## Cu4Cd2Si2TeSe7 (Cm)
LDA results
calculated bandgap: 0.00 eV

## MgSn₅ (P6̄2m), (101̄0) surface plane, 19.7 Å thick film
LDA results
calculated bandgap: 0.00 eV

## ordered Al₀.₇₅Ga₀.₂₅P₀.₂₅As₀.₅Sb₀.₂₅ (P1)
GW (G₀W₀@r2SCAN) results
calculated bandgap: 1.77 eV

## Ca₆PdBi₂, (101̄0)-oriented slab, about 7 Å thick, orientation given in the ordered crystal's axes, with magnesium in place of the outermost calcium
HSE06 results
calculated bandgap: 0.00 eV

## BaTeS3 (Pnma), (001) surface, 16.5 Å film
HISS results
calculated bandgap: 3.18 eV

## Ca2Ag (P-62m), (10-10) surface, 7.1 Å film
GAM results
calculated bandgap: 0.00 eV

## ordered NaSe₀.₂₅S₀.₇₅ (P3m1)
RS-DDH results
calculated bandgap: 2.55 eV

## CsAgS₃ (C2/c), (0 1 0) surface plane, 12.9 Å thick film
PBEsol results
calculated bandgap: 1.34 eV

## MnTe₂ (manganese ditelluride) (P3̄m1), freestanding sheet, 3-layer
HSEsol results
calculated bandgap: 0.00 eV

## Al2O3 (C2/c)
PBEsol results
calculated bandgap: 4.59 eV
experiment: Al2O3 (phase not stated): band gap 8.7 eV

## AgInGeO4 (I-4), (100) surface, 10.8 Å film
LDA results
calculated bandgap: 0.86 eV

## Nb₂O₃ (niobium(III) oxide) (R3̄), (101̄1) surface plane, 12.5 Å thick film
PBEsol results
calculated bandgap: 0.27 eV

## Sc5Ag4Cd (P4/mmm)
r2SCAN results
calculated bandgap: 0.00 eV

## ordered Al₀.₂In₀.₂Ga₀.₆P (Cm)
DD-r2SCANH results
calculated bandgap: 2.39 eV

## GeO₂ (germanium dioxide) (C2/m), (0 0 1) surface plane, 10.6 Å thick film
HISS results
calculated bandgap: 5.69 eV
experiment: bulk GeO2 (amorphous): optical gap 5.6 eV (absorption edge, fused glass)

## Sc₂Zn (I4/mmm), (1 0 0) surface plane, 4.9 Å thick film
HSE06 results
calculated bandgap: 0.00 eV

## Mg4FeRh5 (P4/mmm)
HISS results
calculated bandgap: 0.00 eV

## Sr₄RhAg₂ (C2/m), (1 1 0) surface plane, 4.4 Å thick film
r2SCAN results
calculated bandgap: 0.00 eV

## Pb3CdSeTe3 (Cm), (010) surface, 4.4 Å film
HSE06 results
calculated bandgap: 2.26 eV

## ordered W₀.₄Mo₀.₆S₁.₂Se₀.₈ (Cm), freestanding sheet, 1L nanosheet
GLLB-SC results
calculated bandgap: 2.18 eV

## AgGa₄Al₃ (C2/m), (0 1 0) surface plane, 4.3 Å thick film
optB88-vdW results
calculated bandgap: 0.00 eV

## Mg₃Ta₂TiOs₆ (Cmmm)
HSE06 results
calculated bandgap: 0.00 eV

## La3Pd (Pnma), (100) surface, 7.2 Å film
PBEsol results
calculated bandgap: 0.00 eV

## MgPd2 (Pnma), (001) surface, 12.2 Å film
HISS results
calculated bandgap: 0.00 eV

## Mg₂C₃ (magnesium sesquicarbide) (C2/m), (1 0 0) surface plane, 14.0 Å thick film
N12-SX results
calculated bandgap: 1.64 eV

## NdO₂ (neodymium dioxide) (C2/m)
PBEsol+SOC results
remark: doubtful: the gap is so narrow that the bands may be crossed or inverted
calculated bandgap: 0.14 eV

## HfGeSi₂O₈ (Cmm2), (0 1 0) surface plane, 9.5 Å thick film
HSE06 results
calculated bandgap: 4.24 eV

## RhPd₄ (R3̄m)
HSE06 results
calculated bandgap: 0.00 eV

## Y2Sb (P4/nmm)
HISS+SOC results
calculated bandgap: 0.00 eV

## TaNbC2 (P4/nmm), (100) surface, 7.9 Å film
HSE06 results
calculated bandgap: 0.00 eV

## Ag4TeSe2S3 (C2/m)
HSE06 results
calculated bandgap: 0.00 eV

## Ba5Mg (C2/m), (100) surface, 6.8 Å film
r2SCAN results
calculated bandgap: 0.00 eV